At the r2SCAN+rVV10 level, GeCl₄ adsorbate on a clean NiSi(010) substrate, space group Pnma (No. 62, standard setting), b shortest (coverage 0.89 per nm², intact) (remark: not checked against measurements; partly dissociated, with a bond stretched by over 18%; the thin slab distorts; the surface is metastable, as it has a lower form; at best metastable, as a reacted form is lower in r2SCAN+rVV10) shows an adsorption energy (negative if bound) of -2.71 eV.
At the CCSD(T)//ωB97X-D3(BJ) level, electron-impact cracking of IrO(OH) gas to Ir(OH)⁺ + O + 2e⁻ (remark: not checked against measurements; a large triples correction) shows a 0 K thermochemical threshold energy of 14.82 eV.
According to transition-state theory on r2SCAN+rVV10, PCl3 adsorbed on Si(100) (2×1) reconstructed surface with every dimer atom capped by one Cl (1.18 nm² cell, gas at 10 Pa) (remark: not checked against measurements) has a log10 θ_eq of the intact molecule at 250 °C, neglecting reactions of -9.8.
According to transition-state theory on optB88-vdW//r2SCAN+rVV10, MoO2Cl2 adsorbed on a full inhibitor layer of butyltrihydroxysilane (bound by Si(nBu)(OH)3 + NH2* → SiC4H11O3* + NH3; 3.4 per nm²) on a-Si₃N₄ slab terminated by NH₂ (4.3 nm⁻²) and NH (4.3 nm⁻²) (1.16 nm² cell) (remark: not checked against measurements; one patch of a glass that a learned potential made; the slab has a lower form; with estimated vibrations) has a lg(k_des/s⁻¹), molecular desorption, T = 250 °C of 12.4.
At the r2SCAN+rVV10 level, wurtzite AlN with Ga on 4.17% of the cation sites and Lu on 4.17% of the cation sites (stress-free, one quasi-random Al44Ga2Lu2N48 cell) shows a crystal density of 3.822 g/cm³, an effective polar-mode frequency perpendicular to the c-axis of 660 cm^-1 and an effective IR-active phonon frequency for E ∥ c of 601 cm^-1.
At the HSE06 ΔSCF on r2SCAN+rVV10 geometries level, an N atom (in C7H11NZr; bonded to 2 C and Zr; accepting an H bond from O) of the adsorbed product of the step O-H* + O-Zr(C5H5)(NMe2)2* → (O)2Zr(C5H5)(NMe2)* + HNMe2 (earlier: ZrCp(NMe2)3 binds at O-H and loses NMe2 as HNMe2) on amorphous SiO2 with 4.1 OH per nm² (coverage 0.69 per nm²) (remark: not checked against measurements; one small patch, and a learned potential made the glass; the surface is metastable, as it has a lower form; the product may have lower forms) shows a ΔBE(N 1s) relative to N bound to 2 C and Zr in CpZr(NMe2)3 vapor of 0.98 eV.
According to HSE06 ΔSCF, an O atom (bonded to 3 Hf at 2.07 to 2.10 Å; 2.8 Å from the defect's centre; 3.2 Å into the monoclinic HfO2 from the interface) at an O vacancy with added 2 H (charge 0; 1.2 Å into the monoclinic HfO2 from the interface) in a stack of amorphous SiO₂ with a monoclinic HfO₂(001) overlayer (remark: atoms' shifts narrowly missed their lab check; one small model of the interface) has an O 1s core-level shift relative to the same atom in the defect-free structure of -0.07 eV.
At the ωB97M-V//ωB97X-D3(BJ) level, the gas-phase dissociation TaCl4(dmp)⁺ → TaCl3(dmp)⁺ + Cl (dmp: 3-dimethylaminopropyl) (remark: not checked against measurements; the ion is at best metastable) shows an energy of dissociation at 0 K of 1.63 eV.
According to r²SCAN, polar orthorhombic (Pca21) HfO2 with Sc on 12.5% of the cation sites and Nb on 12.5% of the cation sites (stress-free, one quasi-random Hf24Sc4Nb4O64 cell, single domain, axis 1 the long one and 3 along the polarization as counted from fluorite) (remark: not checked against measurements) has a piezoelectric modulus d33 of -1.4 pm/V, a piezoelectric modulus d31 of -6.1 pm/V, a piezoelectric modulus d32 of -2.1 pm/V, a piezoelectric modulus d15 of -5.0 pm/V, a piezoelectric modulus d24 of 7.4 pm/V and a d33,f with in-plane substrate clamping, along c of -3.46 pm/V.
At the ωB97M-V//ωB97X-D3(BJ) level, the gas-phase dissociative ionization e⁻ + Ru(allyl)Br(CO)2 → Ru(allyl)Br(CO)⁺ + CO + 2 e⁻ (remark: not checked against measurements) shows a 0 K thermochemical threshold energy of 9.26 eV.
At the r2SCAN on r2SCAN+rVV10 geometries level, a Te atom (bonded to 2 C) of gaseous bis(tert-butyl)tellurium (Te(tBu)2) (isolated molecule) shows a Te Bader charge (ground state) of 0.26 e and a final-state partial charge on Te from Bader analysis, including the charge of the core hole of 0.34 e.
According to transition-state theory with Eckart tunneling on PBE0-D3(BJ)//ωB97X-D3(BJ), the gas-phase ligand exchange TaI5 + Si2H6 → TaHI4 + SiH3SiH2I (remark: not checked against measurements) has a log10 of the high-pressure-limit rate constant (cm³ molecule⁻¹ s⁻¹) at 100 °C of -21.7, a log10 of the high-pressure-limit rate constant (cm³ molecule⁻¹ s⁻¹) at 200 °C of -20.3, a log10 of the high-pressure-limit rate constant (cm³ molecule⁻¹ s⁻¹) at 300 °C of -19.3 and a log10 of the high-pressure-limit rate constant (cm³ molecule⁻¹ s⁻¹) at 400 °C of -18.6.
According to HSE06 on r2SCAN geometries, the vacancy-type Frank partial dislocation in germanium (Ge) (Fd-3m) (Burgers vector 1/3⟨111⟩, line along ⟨110⟩, fault plane (111), lowest core structure found, dipole array with cores 16 Å apart) (remark: this method missed its lab check; the cell has little or no gap, so it may not be converged; an electronic state is unsure) has a HOMO position above bulk E_v, bulk bandgap 0.77 eV of 0.02 eV and an energy of the lowest empty state with respect to the top of the bulk valence band, at a bulk energy gap of 0.77 eV of 0.12 eV.
According to HSE, H at an interstitial site adjacent to C-site N in 4H-silicon carbide (4H polytype, charge +1, spin 1/2, on the quasi-cubic site of C, about Cs symmetry, nucleus: C with 4 Si at 1.89 to 1.90 Å and 1 H at 2.06 Å, 2.06 Å from the atom with the most spin, mean of 2 alike) (remark: this charge is never the stable one) has an isotropic ¹³C hyperfine coupling constant of 25.4 MHz, an axial component b of the carbon-13 hyperfine tensor (A∥ = a + 2b) of 6.11 MHz, a Voronoi atomic spin population ρ of 0.057 electrons, a PAW-sphere s spin population of the atom of 0.004 electrons and a site-projected net spin of p character (PAW sphere) of 0.029 electrons.
At the PBEsol on r2SCAN geometries level, slip by 1/2[11-1] on (112) in Ta (Im-3m) (remark: not checked against measurements) shows a γ_us (normal relaxation only) of 889 mJ/m².
At the scalar-relativistic r2SCAN level, the hydrogen–sodium neutral-atom pair in isolation (lowest electronic state found, relative to the separate atoms) (remark: not checked against measurements) shows an interatomic potential energy U(r) at r = 0.25 Å of 182.1 eV, an interatomic potential energy U(r) at r = 0.3 Å of 120.2 eV, an interatomic potential energy U(r) at r = 0.35 Å of 82.62 eV, an interatomic potential energy U(r) at r = 0.4 Å of 58.93 eV, an interatomic potential energy U(r) at r = 0.45 Å of 43.55 eV and an interatomic potential energy U(r) at r = 0.5 Å of 33.27 eV.
At the HISS level, a threefold-coordinated Si atom with one dangling bond and three O neighbours, near the interface between SiO₂ and Si₀.₅Ge₀.₅(001) strained to the Si lattice (3.6 Å into the amorphous SiO2 from interface 2, total charge 0, reaction: Si• + H2O → Si-OH + H) (remark: one path at one site in one model; an end point may not be fully relaxed; the path dips below its end; not checked against measurements) shows an energy of the final state with respect to the neutral dangling bond plus free H₂O of -0.61 eV.
According to PBEsol on HSE06 geometries, Ga-site Co in IGZO (InGaZnO₄) (P2/m) (Ga and Zn ordered in rows, charge +1, spin 3/2, about Cs symmetry, nucleus: O with 1 Co at 1.86 Å, 2 Zn at 2.01 Å and 1 Ga at 2.16 Å, 1.86 Å from the atom with the most spin) (remark: the ground state is unsure) has an a_iso(¹⁷O) of -13.5 MHz, an anisotropic ¹⁷O hyperfine coupling constant b (A∥ = a + 2b) of 5.40 MHz and a Voronoi atomic spin population ρ of 0.188 electrons.
According to HSE06 + transition-state theory with r2SCAN prefactors, hydrogen interstitial (H_i) in amorphous In-Ga oxide with In:Ga = 2:1 (180-atom sample no. 7) (remark: a learned potential made the glass; the activation energy is too high, to judge by measurements) has a log10(D [cm²/s]) (q = +1, T = 100 °C) of -20.1, a log10(D [cm²/s]) (q = +1, T = 200 °C) of -16.0, a log10(D [cm²/s]) (q = +1, T = 300 °C) of -13.4 and a log10(D [cm²/s]) (q = +1, T = 400 °C) of -11.6.
At the RPBE on r2SCAN geometries level, Co impurity in tungsten disilicide (WSi₂) (I4/mmm) (rich limits set by the pure elements or spontaneous vacancies, ignoring other compounds) (remark: not checked against measurements; may not be converged with the cell's size; the lone guest isn't fully relaxed; this route is in doubt) shows an activation energy for interstitial diffusion at equilibrium under W-rich conditions, referenced to the most stable site of 4.41 eV and an activation energy for interstitial diffusion at equilibrium under Si-rich conditions, referenced to the most stable site of 5.14 eV.
According to B2GP-PLYP-D3(BJ)//ωB97X-D3(BJ), F⁻ production by DEA to gas-phase HfHF₂ with HfHF as the neutral fragment (remark: not checked against measurements) has a 0 K thermochemical threshold energy of 3.75 eV.
At the r2SCAN+rVV10 level, an O atom (in OH; bonded to H, and to 3 Mo of the surface; one of 2 alike) of reacted H2O2 (split into 2 × OH (on Mo)) on p(2×1)-O/Mo(110) (0.5 ML, threefold hollow) (coverage 0.89 per nm²) (remark: other products may be lower) shows a d(O–H) of 0.97 angstrom, a minimum O–Mo bond distance to the substrate of 2.11 angstrom, a maximum bond length r_max(O–Mo_surf) of 2.25 angstrom and a vertical position with respect to the top non-H surface atom prior to adsorption of 0.3 angstrom.
At the transition-state theory on rev-vdW-DF2//r2SCAN+rVV10 level, the reaction HfCl4 → HfCl3* + Cl* at a full inhibitor layer of butanethiol (bound by BuSH → C4H9S* + ½ H2; 6.1 per nm²), less one molecule per cell, on bare Co(0001) slab (1.47 nm² cell, gas at 10 Pa) (remark: not checked against measurements; from a constrained structure, not a true saddle; the top may be a constrained point on the way into the layer; with estimated vibrations) shows an Arrhenius activation energy for reaction from the adsorbed state (250 °C) of 1.15 eV, a common logarithm of the forward reaction rate coefficient (per second, from the adsorbed state) at 250 °C of 1.0, a log10 of the reverse rate constant in s⁻¹ at 250 °C of 2.2 and a log10 of the one-way (forward) rate per site in s⁻¹ at 250 °C, with no reverse reaction of -8.9.
According to r2SCAN+rVV10, SiMe3(OH) adsorbed on amorphous Al2O3 with 7.2 OH per nm² (coverage 0.90 per nm², intact) (remark: one small patch, and a learned potential made the glass; the surface is metastable, as it has a lower form) has a minimum O-Al distance between adsorbate O and surface Al of 1.97 angstrom, a largest change in Si-O bond length on adsorption of 0.046 angstrom and a largest change in Si-C bond length on adsorption of -0.020 angstrom.
At the HSE level, B-site Hf in Al₇BN₈ (Cm) (an ordered alloy) (remark: a lower state may be missing; a further charge may be stable; this method missed its lab check) shows a max. stable charge state q of 1 e and a lowest stable charge state of -1 e.
At the RPBE level, O incorporated interstitially at the interface of a commensurate heterostructure of tetragonal MoSi₂(110) and Ta-terminated WC-type TaN(0001) (one solute atom per 0.71 nm², matched at 4:9 surface cells, rotated by 0.1°, TaN strained by 2.8% and 2.5%) (remark: the same calculation in r2SCAN missed its lab check; an idealized interface, with no sites tried inside the TaN; the conductor would break within itself first) shows a Rice-Wang change in cleavage work per impurity atom (negative when embrittling), impurity left on the TaN side of the cleaved interface of -2.71 eV.
According to ωB97M-V//ωB97X-D3(BJ), the gas-phase reaction WCl5 + Si(NH2)4 → W(NHSi(NH2)3)Cl4 + HCl (second reactant: a molecular model of an amino group; surface modeled: silicon nitride) (remark: not checked against measurements; the new group bends back onto the metal, which a surface may not allow; strong spin-orbit coupling is left out) has a heat of reaction ΔH at 298 K of -81.8 kJ mol⁻¹, a Δ_rG(100 °C, 1 bar) of -71.7 kJ mol⁻¹, a Δ_rG(200 °C, 1 bar) of -68.5 kJ mol⁻¹, a Δ_rG(300 °C, 1 bar) of -65.4 kJ mol⁻¹ and a Δ_rG(400 °C, 1 bar) of -62.2 kJ mol⁻¹.
At the rev-vdW-DF2 level, C₂H₄* on Ir(111) (1.03 nm² cell) shows an adsorption energy per adsorbate averaged over the adlayer, 6.8 per square nanometre, negative if bound of -1.03 eV.
At the r²SCAN level, an O atom (bonded to 1 In and 2 Ga; to 1 In, 2 Ga and 1 Zn without the defect; 3.00 Å from the defect) at interstitial H (charge +1; as a hydroxyl; nearest metals Zn at 2.3 Å, Zn at 2.6 Å, Zn at 2.6 Å, In at 2.7 Å and In at 2.8 Å) in amorphous oxide with a metal composition of In:Ga:Zn = 1:1:2 (remark: such values missed their lab check; a learned potential made the glass) shows a ¹⁷O C_Q of 3.90 MHz and an EFG tensor asymmetry of 0.40.
According to HSE06 ΔSCF on r2SCAN geometries, an O atom (neighbours Zn at 1.91 Å (which has 4 O), Zn at 2.00 Å (4 O), Zn at 2.01 Å (4 O), Zn at 2.05 Å (4 O)) in indium zinc oxide (amorphous, 1 In per 5 Zn) (defect-free, quenched sample 2) (remark: not checked against measurements; a learned potential made the glass) has a XPS chemical shift ΔE_b of the O 1s level relative to its mean in the defect-free film of -0.24 eV.
At the LAK on r2SCAN+rVV10 geometries level, 2H-WS₂ (space group P63/mmc) with As replacing 2.08% of the S atoms (7.7×10²⁰ cm⁻³) (bulk layered crystal, periodic array of neutral dopants, at the undoped r2SCAN+rVV10 lattice, no spin-orbit coupling) (remark: not checked against measurements) shows a relative band velocity at E_F (doped/undoped, with the dopant-array band-folding correction) of 0.97, a spectral weight of the unfolded band at the Fermi surface of 91 %, a site-projected band weight on As (Fermi surface) of 3.3 % and a fraction of the band on the replaced host atom prior to doping, at the Fermi surface of 0.7 %.
According to r²SCAN, Na interstitial in a-Si₄O₅N₂ (charge 0, mean over cells) (remark: a learned potential made the glass; charge or spin leaves the guest in some cells) has a Bader charge of sodium (Na) at the saddle point of the diffusion hop of 0.91 e, a total spin magnetic moment at the top of the migration barrier of 1 μB, a Na nearest-neighbor distance at the top of the migration barrier of 2.38 angstrom and a saddle-point strain energy of the amorphous network during migration of 3.27 eV.